Simulation summary

compound  case  theory  remark  result
amorphous InGaZnO$_4$ with 6.9 OH/nm²  band of the torsion of OH bonded to Ga (one mode per cell) at the reacting site before the step O-H* + SiMe3(NMe2) → O-SiMe3* + HNMe2, 1.2 nm² per periodic cell  r²SCAN+rVV10  such values missed their lab check in r2SCAN+rVV10; one small patch, and a learned potential made the glass  harmonic wavenumber 522 cm-1; harmonic wavenumber with D in place of H 381 cm-1
bare CoSi2(111), ending in a Si-Co-Si trilayer  ordered monolayer of the amine C8H19N (R-NH2 → RNH2*, R = octyl), coverage 5.47 molecules nm⁻², 2 per surface cell  rev-vdW-DF2  not checked against measurements  work function of the uncoated surface 5.31 eV
perovskite SrHfO3 with 1 Zn for Hf and 2 Ta for Hf in 8 formula units  lowest arrangement found, stress-free, space group P-1  r²SCAN+rVV10  not checked against measurements  mean bond length of Hf 2.074 Å; shortest bond of Hf 2.042 Å; effective coordination number of Hf 6; largest displacement of Hf from its ideal site 0.00 Å; largest displacement of O from its ideal site 0.47 Å
6-atom Sb nucleus on an Al(111) substrate  minimum-energy configuration found, non-reacted with the surface  r²SCAN+rVV10  this method missed its lab check  binding energy per atom against isolated adatoms (positive if bound) -0.21 eV; energy to detach one atom as an isolated adatom -0.21 eV; binding energy per atom against free atoms (positive if bound) 3.06 eV; energy to split into adsorbed clusters of 4 and 2 atoms -0.05 eV; energy to split into adsorbed clusters of 3 and 3 atoms -0.20 eV
amorphous oxide of In and Ga in the atomic ratio 1:2  O atom (bonded to 2 In and 1 Ga at 1.95 to 2.23 Å), defect-free quenched configuration #5  r²SCAN with semicore states  such values missed their lab check; a learned potential made the glass  quadrupole coupling C_Q of ¹⁷O 3.82 MHz
α-cristobalite SiO2(101) with 4.9 single silanols per nm²  band of the Si-O stretch of OH bonded to Si (mixed with the bend of OH bonded to Si; antisymmetric Si-O stretch of OH bonded to Si; 5 modes per cell) at the reacting site before the step Si-O-H* + HfCl4 → Si-O-HfCl3* + HCl (earlier: SiCl4 binds at O-H and loses Cl as HCl, then H2O replaces the grafted group's Cl with OH, releasing HCl (three times)), 1.6 nm² cell  r²SCAN+rVV10  not checked against measurements  infrared intensity (per cell, field normal to the surface) 300 km/mol
4H-SiC(0001) with each top Si singly capped by H, 12.2 H per nm² of which are replaced by I  removal of one surface atom as SiI4(g), 0.98 nm² slab cell  HSE06//r²SCAN+rVV10  not checked against measurements; a rebuilt layer, which a real surface needn't reach; an upper bound; on the hexagonally stacked one of this polytype's two terraces  removal energy (at the easiest site found, with any ligands taken from the surface) -1.01 eV
one Cs atom on free-standing monolayer h-BN with a six-atom hole (one ring)  -  HSE06+rVV10 on r²SCAN+rVV10 geometries  the same calculation in r2SCAN+rVV10 missed its lab check  binding energy (at its deepest site, against the free atom, positive if bound) 3.19 eV; energy relative to the free atom (at the transition state for passing through) -2.97 eV; energy relative to an adatom on the pristine sheet (at its deepest site) -2.91 eV; energy relative to an adatom on the pristine sheet (at the transition state for passing through) -2.69 eV